Computed values

Calculations on the (001) AlTa3 surface in Cmcm (7.0 Å film) with PBEsol yield a surface energy per unit area of 2.5 J/m².
Calculations on a thin (110)-oriented layer of Ga3RhSc4 (about 9 Å thick, with Sn for the outermost Ga) with PBEsol yield a mean nearest-neighbor separation of 2.800 Å, a geometric thickness (center to center of the outermost atoms) of 8.060 Å and a separation between a replacement atom and the closest atom in the rest of the thin film of 2.890 Å.
With v2-sregTM, we obtain for the (110) Ga7Zr3 surface in C2/m (7.7 Å film) a density of states within about 0.2 eV of the Fermi energy of 0.409 states/eV per atom.
With PBEsol+SOC, we obtain for Fe2GdB2 in I4/mmm a net spin moment of 1.6 μB per atom.
With r2SCAN, we obtain for neutral interstitial In in GaIn6N7 in Imm2 (28-atom cell, from the pure elements) an E_form of 5.8 eV.
With rSCAN, we obtain for CaMgS2 in Cmcm (remark: doubtful: it includes the strain energy of another functional's geometry) an E_f of -2.0 eV per atom.
Calculations on a neutral La vacancy (next to 3 As and 3 Te) in La4AsTe3 in R-3m (32-atom cell, from the pure elements) with r2SCAN yield an E_form of 3.1 eV.
Calculations on CGe3 in Pmmn with PBEsol yield a density of states within about 0.4 eV of the Fermi energy of 0.082 states/eV per atom.
Calculations on the (001) WGe2 surface in Pnma (4.3 Å film) with PBEsol yield a density of states within about 0.2 eV of the Fermi energy of 0.696 states/eV per atom.
With BEEF-vdW, we obtain for a neutral Pt vacancy (site 1 of 4) in Al9Cu2Pt4 in P3m1 (45-atom cell, from the pure elements) (remark: doubtful: it includes the strain energy of another functional's geometry) an E_form of 2.8 eV.
With MACE-MPA-0 (machine-learned potential), we obtain for W2TaHf5C8 in P2/m a volume of 12 Å3/atom.
Calculations on the (10-11) surface of Y4Ir2Pd in R-3m (12.3 Å film) with r2SCAN-L yield a density of states within about 0.2 eV of the Fermi energy of 0.714 states/eV per atom.